According to PBEsol on HSE06 geometries, Mn on Ga's site in InGaZnO4 (space group P2/m) (Ga and Zn ordered in rows, charge +2, spin 1, about Cs symmetry, nucleus: Zn with 4 O at 1.95 to 2.12 Å, 3.38 Å from the atom with the most spin, mean of 2 alike) has a quadrupole coupling eQVzz/h of ⁶⁷Zn of 27.7 MHz and a net spin on the atom (in its Voronoi cell) of -0.003 electrons. According to hybrid DFT (HSE06), the $\mathrm{As_{Si}}$-$\mathrm{Zn_{Si}}$ complex in diamond cubic Si (charge +1, spin 1, about C3v symmetry, nucleus: Zn with 3 Si at 2.43 to 2.44 Å and 1 As at 2.44 Å, part of the defect and with the most spin) (remark: the ground state is unsure; probably depends on the cell's size) has a quadrupole coupling eQVzz/h of ⁶⁷Zn of -5.01 MHz, a field-gradient asymmetry η of 0.00, a net spin on the atom (in its Voronoi cell) of 0.233 electrons, a net s spin on the atom (in its PAW sphere) of -0.006 electrons, a net p spin on the atom (in its PAW sphere) of 0.115 electrons and a net d spin on the atom (in its PAW sphere) of 0.014 electrons.